Task: estimate the DFT-r2SCAN result for Ga16O23 in R-3m, no. 166.
Answer: net magnetic moment 0.0 μB/atom

Q: What does DFT-r2SCAN give for ThOsIn in Pnma, no. 62?
A: The density is 13.21 g/cm³, the energy above competing phases is -8 meV/atom, the cohesive energy is 5.86 eV/atom and the states at Fermi level is 0.52 per eV per atom.

Task: estimate the r²SCAN+D4 result for chlorine nitrate (NO3Cl) in P2_12_12_1, no. 19.
Answer: formation energy -0.1 eV/atom

Task: estimate the DFT-r2SCAN result for AgCo2SeCl3 in P222_1, no. 17.
Answer: lead of parallel spins over the best other order -50 meV per magnetic atom